Computed values

Calculations on the etch step (*N)(*O)2SiF + HF(g) → (*O)2SiF2 + *NH (HF breaking the Si-N back bond) on amorphous Si2N2O with 1.7 NH2, 3.4 OH and 3.4 NH per nm² (at the Si that starts bonded to F at 1.59, O at 1.62, O at 1.62 and N at 1.70 Å, whose 1.70 Å bond breaks, 1.18 nm² cell) with r2SCAN+rVV10 (remark: its edge-sharing tetrahedra may be unusually reactive; one patch of a glass that a learned potential made; one site of one small amorphous model; the surface is metastable, as it has a lower form) yield a change in the cell's outward dipole (with the products adsorbed, from the surface before the step) of 0.09 e Å. Calculations on the etch step ClF3(g) → ClF (near the surface, with no covalent bond to it) + 2 F (each on 1 Ge) (ClF3 breaking its Cl-F bond) on bare Ge(111), with adatoms and rest atoms (2×2) (1.66 nm² cell) with r2SCAN+rVV10 yield a change in the cell's outward dipole (with the products adsorbed, from the surface before the step) of -0.52 e Å. Calculations on the reaction O-H* + O-SiH2(NEt2)* → (O)2SiH2* + HNEt2 (later ligand exchange; following O-H* + SiH2(NEt2)2 → O-SiH2(NEt2)* + HNEt2; the grafted Si is bonded to one O of the surface) on α-cristobalite SiO2(101) surface with 4.9 single silanol groups/nm² (1.63 nm² surface cell) with r2SCAN+rVV10 yield a change in the cell's outward dipole (after the step, with any gaseous product gone, from the surface before the step) of -0.40 e Å. Calculations on the etch step (*Si)2(*SiH)Si• + CF3I(g) → (*Si)2(*SiH)SiI + CF3(g) (the dangling bond taking I from CF3I) on Si(100)-(2×1), with one H on each dimer atom (1.18 nm² cell) with r2SCAN+rVV10 (remark: for a side route, as the step probably has no barrier) yield a change in the cell's outward dipole (at the transition state, from the surface before the step) of -0.04 e Å, a Hirshfeld charge of the reacting Si atom (at the transition state) of 0.01 e, a Hirshfeld charge of the reacting C atom (at the transition state) of 0.23 e and a Hirshfeld charge of the reacting I atom (at the transition state) of 0.09 e.